O vacancy near the o-Hf0.5Zr0.5O2(100)/a-SiO2 interface, located 0.7 Å inside the orthorhombic Hf0.5Zr0.5O2 layer from interface 1 / hybrid DFT (HSE06) (remark: one site in one model; a metastable level; the defect moves or rebonds away from this site; this method missed its lab check) / (+2/+1) charge transition level above the VBM of orthorhombic Hf0.5Zr0.5O2 4.93 eV
an O vacancy near the interface of orthorhombic Hf0.5Zr0.5O2(100) on amorphous Al2O3, 2.3 Å into the amorphous Al2O3 from interface 1, at a site bonded to 3 Al / HISS (remark: one site in one model; a metastable level in HSE06; a lower structure may be missing; the same calculation in HSE06 missed its lab check) / (+2/+1) charge transition level above the VBM of orthorhombic Hf0.5Zr0.5O2 5.33 eV